Simulation summary

## uncovered (111) face of copper, S atom (bonded to H and C, and to Cu of the surface) of intact adsorbed EtSH, at a coverage of 1.14/nm²
r²SCAN+rVV10 results
internuclear distance of the sulfur-hydrogen bond: 1.35 Å
internuclear distance of the sulfur-carbon bond: 1.84 Å
sulfur–copper bond distance to the surface: 2.32 Å
z coordinate relative to the highest non-hydrogen atom of the slab without adsorbate: 2.4 Å